Q: What does DFT (PBEsol) give for BeZn3S3Se in P3m1, no. 156?
A: The hole mass (harmonic mean over directions) is 0.441 m_e, the shear modulus (Hill average) is 36.97 GPa, the Young's modulus (Hill average) is 95.88 GPa, the elastic constant C11 is 129.3 GPa and the elastic constant C12 is 56.27 GPa.

Q: What does rev-vdW-DF2 give for Cd4GeSiO8 in P2/m, no. 10 ((010) in-plane biaxial strain of +0.8%)?
A: The mean electron mass is 0.14 electron masses.

Task: estimate the r2SCAN meta-GGA result for Ag3Sn2 in C2/m, no. 12.
Answer: density 8.595 g/cm³, mean distance to the nearest neighbour 2.811 Å, lattice constant a 9.335 Å, lattice constant b 5.622 Å, lattice constant c 4.646 Å and β of the conventional cell 117.2 °

Q: What does DFT (PBEsol) give for AgCuSe in P63/mmc, no. 194?
A: The density of states within about 0.2 eV of the Fermi level is 0.042 states/eV per atom, the elastic constant C11 is 123.3 GPa, the elastic constant C12 is 138.4 GPa, the elastic constant C13 is 65.42 GPa, the elastic constant C33 is 62.81 GPa and the elastic constant C44 is -2.69 GPa.

Task: estimate the DFT-LDA result for Pb2Ge3C in Cm.
Answer: calculated band gap 0.00 eV

Task: estimate the MACE-MPA-0 (machine-learned potential) result for TaNb6 in I4/mmm, no. 139.
Answer: energy of formation 0.00 eV per atom

Task: estimate the DFT-LDA result for CrNi3Te4 in R3m (spins parallel).
Answer: net moment 0.15 μB per atom

Q: What does HSE06 hybrid DFT give for K2AuI3Br2 in P-1, no. 2?
A: The volume is 40.9 Å³ per atom.

Q: What does r2SCAN meta-GGA give for SrPb2SnTe3S in Pm, no. 6 (in the unit cell of CaPb2SnTe3S)?
A: The hole mass (harmonic mean over directions) is 0.131 m_e.

Q: What does HSE06 hybrid DFT give for MnCo in P4/mmm, no. 123 (remark: not the ground state; doubtful: it includes the strain energy of another functional's geometry)?
A: The energy of formation is 0.91 eV per atom.

Task: estimate the HSE06+D3(BJ) result for H3Se2 in P1, no. 1.
Answer: calculated band gap 3.53 eV

Task: estimate the SG4 result for YHfFe2CGe2 in Cm, no. 8 (2.5 GPa).
Answer: density of states within about 0.2 eV of the Fermi level 0.503 states/eV per atom

Task: estimate the MACE-MPA-0 (machine-learned potential) result for Na2BaSiSe4 in I-42m, no. 121.
Answer: energy of formation -1.17 eV per atom

Task: estimate the DFT (PBEsol) result for Ti6Al2O in P-3m1 (at 6 GPa).
Answer: volume 14.1 Å³ per atom

Task: estimate the r2SCAN meta-GGA result for TiTcPtAl in F-43m, no. 216.
Answer: bulk modulus 223 GPa

Task: estimate the r2SCAN meta-GGA result for CsBe4As3 in P4/mmm (+1.5% uniaxial strain along [001]).
Answer: hole mass (harmonic mean over directions) 0.283 m_e, energy relative to the unstrained cell 0.904 meV/atom and uniaxial stress, positive in tension 1.064 GPa

Q: What does DFT (PBEsol) give for MnCoGe in P63/mmc, no. 194?
A: The energy of formation is -0.23 eV per atom.

Task: estimate the HSE06 hybrid DFT result for brownmillerite Sr2In2O5 in Ima2 (-1.6% biaxial strain in the (100) plane).
Answer: calculated band gap 2.24 eV

Q: What does HSE06+D3(BJ) give for GeSnS2Te2 in P-3m1?
A: The calculated band gap is 0.00 eV.

Q: What does r2SCAN+D3(BJ) give for Pt2S3 in R-3m, no. 166 (1.5 GPa)?
A: The lattice constant a is 3.565 Å, the lattice constant c is 47.24 Å, the density is 9.320 g/cm³, the mean distance to the nearest neighbour is 2.352 Å, the shortest distance from S to its first shell of neighbours is 2.302 Å and the longest distance from S to its first shell of neighbours is 2.390 Å.

Q: What does MVS give for Ag3BiSe4 in I-42m, no. 121?
A: The density of states within about 0.2 eV of the Fermi level is 0.443 states/eV per atom.

Task: estimate the HSE12s result for MnTiF6 in P-1 (-2% biaxial strain in the (010) plane) (remark: doubtful).
Answer: mean electron mass 6.24 electron masses

Q: What does r2SCAN meta-GGA give for MgGa2Te4 in I422, no. 97 (6 GPa)?
A: The change in volume is -12.88 %.

Task: estimate the DFT (PBEsol) result for Ta2Nb4FeIr in Pm, no. 6.
Answer: calculated band gap 0.00 eV